First-principles data

C-type Y2O3, substitutional Sn impurity at the Y site, charge -2, spin 1/2, on the Y site with 6 O at a mean 2.28 Å, about C3 symmetry, nucleus: O with 4 Y at 2.25 to 2.29 Å, 3.83 Å from the atom with the most spin, mean of 3 alike by r2SCAN on HSE06 geometries (remark: this charge is never the stable one; in a test radical the isotropic part was over 25% off the all-electron value) -> isotropic hyperfine parameter a for ¹⁷O -12.7 MHz, anisotropic ¹⁷O hyperfine coupling constant b (A∥ = a + 2b) -3.04 MHz
monoclinic HfO2, space group P21/c, with Ba on 6.25% and Nb on 12.5% of cation sites, cell and ions relaxed to zero stress, single Hf26Nb4Ba2O64 SQS cell by LDA -> mean static dielectric constant at fixed strain 20.9, smallest principal value of εr^S (static) 16.3, second-largest principal static permittivity at constant strain 22.5, largest principal static dielectric constant at fixed strain 23.8
trigonal Ni2Al3 (space group P-3m1), D5_13, shear on the (10-11) plane in the [-12-10] direction, remaining stresses relaxed to zero by PBEsol (remark: the indices depend on the axes' setting, which may be turned 180° about c from the usual one) -> true shear stress τ at γ = 1.4% 1.25 GPa, true shear stress τ at γ = 3.5% 3.11 GPa, true shear stress τ at γ = 7% 6.05 GPa, true shear stress τ at γ = 10.5% 8.81 GPa, true shear stress τ at γ = 14% 11.2 GPa, true shear stress τ at γ = 17.5% 13.2 GPa
α-cristobalite SiO2(101) with 2.4 OSiMe3 and 2.4 OH per nm², C atom (in a molecule with no bond to the surface; bonded to 3 H and N; one of 4 alike) of intact adsorbed Mo(NtBu)2(NMe2)2, coverage 0.61 per nm² by PBEsol ΔSCF on r2SCAN+rVV10 geometries (remark: not checked against measurements; one of several forms of this termination) -> C 1s CLS relative to C bonded to 3 H and one N in free bis(tert-butylimido)bis(dimethylamido)molybdenum -0.88 eV
reaction Al(C2H5)3I* → Al(C2H5)2I* + C2H5* on Al/Cu-terminated θ-CuAl2(101) by harmonic transition-state theory on rev-vdW-DF2 (remark: this method missed its lab check on barriers; the surface itself rearranges; the barrier may be too low, as DFT didn't follow the whole path) -> lg(k_fwd/s⁻¹) at 200 °C 6.6, lg(k_fwd/s⁻¹) at 300 °C 7.5, lg(k_fwd/s⁻¹) at 400 °C 8.2
luzonite Ga3AlAs4, substitutional Mo impurity at the Ga site, ordered alloy by DD-RSH-CAM -> highest stable charge state 1 e, lower limit of the stable charge states -1 e
interstitial Si near the interface of Si4O5N2 on Si(001), 0.3 Å into the amorphous Si4O5N2 from interface 1, bonded to 1 N + 3 Si at charge +2, bonded to 1 O + 2 Si at charge -2 by HISS (remark: one site in one model; one charge is only metastable; includes a wider rearrangement of the stack; a charge may be bound only by the small cell; the same calculation in HSE06 missed its lab check) -> ε(0/-1) − E_VBM, Si 3.06 eV
polar orthorhombic (Pca21) Hf0.5Zr0.5O2 with Sc on 12.5% of the cation sites and W on 6.25% of the cation sites, stress-free, one quasi-random Hf13Zr13Sc4W2O64 cell by r2SCAN+rVV10 (remark: not checked against measurements) -> orientationally averaged ε∞ 5.00